Computed values

| crystal | system | functional | remark | result |
|---|---|---|---|---|
| In-Ga-O in the amorphous phase (In:Ga at. ratio 1:1) | O atom (bonded to 3 In and 1 Ga at 1.85 to 2.28 Å), non-defective cell, melt-quench realization 4 | DFT-r2SCAN | such values missed their lab check; a learned potential made the glass | ¹⁷O NMR quadrupolar coupling parameter C_Q -2.02 MHz; η (EFG) 0.70 |
| amorphous InGaZnO4 (cooled at 270 K/ps) | O atom (neighbours Ga at 1.84 Å (which has 4 O), Zn at 1.97 Å (4 O), In at 2.08 Å (3 O); 2.93 Å from the defect) at an O vacancy holding one H (charge -1; as H on metal; the missing O was bonded to 1 In and 3 Zn; nearest metals In at 1.6 Å, In at 1.8 Å, Zn at 2.0 Å, Zn at 3.6 Å and In at 3.9 Å) | LAK on r2SCAN geometries | such values missed their lab check; a learned potential made the glass; metals trap two of the electrons, and in HSE06 such forms are almost never as stable as charge +1; includes a lasting rearrangement of the glass | ¹⁷O NMR quadrupolar coupling parameter C_Q 4.62 MHz; η (EFG) 0.58 |
| Ga-Zn-O in the amorphous phase (Ga:Zn at. ratio 1:5) | O atom (bonded to 2 Ga and 1 Zn; 3.55 Å from the defect) at an O vacancy (charge +2; the missing O was bonded to 1 Ga and 2 Zn; nearest metals Zn at 2.3 Å, Zn at 2.6 Å, Zn at 2.7 Å, Zn at 2.7 Å and Ga at 3.1 Å) | LAK on r2SCAN geometries | such values missed their lab check; a learned potential made the glass; includes a lasting rearrangement of the glass | ¹⁷O NMR quadrupolar coupling parameter C_Q 4.89 MHz |
| amorphous In-Ga-Zn-O (In:Ga:Zn = 5:1:6) | O atom (bonded to 2 In and 2 Zn; 3.56 Å from the defect) at an O vacancy holding one H (charge +1; as H on metal; the missing O was bonded to 2 In and 2 Zn; nearest metals Zn at 2.0 Å, In at 2.3 Å, Zn at 2.4 Å, In at 2.5 Å and Zn at 2.9 Å) | HSE06 on r2SCAN geometries | such values missed their lab check; a learned potential made the glass | ¹⁷O NMR quadrupolar coupling parameter C_Q 3.87 MHz |